Calculated properties

HSE06 hybrid DFT predicts that the (100) surface of Ba2TbNbO6 (I4/m) (11.9 Å film) has a net spin moment of 0.6 μB per atom.
r2SCAN meta-GGA gives CSn2Y4 (I4/mmm) a ΔH_f of -0.9 eV per atom.
rev-vdW-DF2 predicts that In substituting for Sn (6-fold site) in LaRuSn3 (I4mm) (1 in 15) has a density of states within about 0.4 eV of the Fermi energy of 0.448 states/eV per atom.
r2SCAN meta-GGA predicts that AsGa3P2 (P3m1) has a computed largest spacing between adjacent energy levels near the Fermi level of 1.319 eV and a computed HOMO-LUMO gap of 1.319 eV.
HSE06 hybrid DFT predicts that the (010) surface of Hf2Co4Ga3 (C2/m) (8.6 Å film) has a net spin moment of 0.5 μB per atom.
r2SCAN meta-GGA gives B2Ir3Y (P6/mmm) an a-axis lattice constant of 5.433 Å, a cell length c of 3.138 Å, a density of 14.22 g/cc, a mean nearest-neighbor separation of 2.372 Å and an average distance from B to its 6 nearest neighbors of 2.219 Å.
HSE06 hybrid DFT predicts that FeNi5(110) surface (P4/mmm) (film 10.4 angstroms in thickness) (remark: doubtful: the cells may be in different spin or electronic states, so their differences needn't come from the stated change) has a net spin moment of 1.2 μB per atom.
DFT (PBEsol) gives a thin film exposing the (11-20) face of Au2Ga2ScY (~9 Å thick, outermost Au replaced by Ag) a density of states within about 0.2 eV of the Fermi energy of 0.595 states/eV per atom.
SevenNet-l3i5 (machine-learned potential) gives Ag5Cu3(100) surface (C2/m) (film 13.5 angstroms in thickness) an E_surf of 1.0 J m⁻².
MACE-MPA-0 (machine-learned potential) predicts that CoCrAs2 (Pmn21) has a lowest optical phonon frequency at Γ (imaginary shown as negative) of 108.0 cm⁻¹.
MACE-MPA-0+D3(BJ) (machine-learned potential) gives an As_O center (next to 2 Ge and 1 Sn) in ordered Sn0.5Ge0.5O2 (Cmmm) (1 out of 16) an energy of substitution of 7.0 eV.
r2SCAN meta-GGA gives a Pb_Mo center (6-fold site) in ordered W0.5Mo4.5Ge3 (C2) (1 out of 18) a density of states within about 0.4 eV of the Fermi energy of 0.709 states/eV per atom.
r2SCAN meta-GGA predicts that Na substituting for Mg (site 3 of 3) in Mg5P8 (C2/m) (1 in 20) has an a-axis lattice constant of 6.448 Å, a cell length b of 11.11 Å, a cell length c of 7.064 Å, an avg. dopant–NN distance (6 neighbors) of 2.882 Å and a change in cell volume per atom of 1.014 %.
DFT (PBEsol) gives Br18Mg3MnSn2 (P-1) (remark: doubtful: it relaxed to a cell whose proportions differ from the given one's by over 8%) a V/N of 27 A^3/atom.
TM gives a Ge_B center in BCl2O3RbZn2 (R32) (1 out of 4) a net spin magnetic moment per cell of 1 Bohr magnetons and a largest local magnetic moment (spin contribution) of 0.281 Bohr magnetons.
HSE06 hybrid DFT predicts that CCo4Ga2Mn2(101) surface (I4/mmm) (film 12.6 angstroms in thickness) (remark: doubtful: it includes the strain energy of another functional's geometry) has an E_surf of 1.3 J m⁻².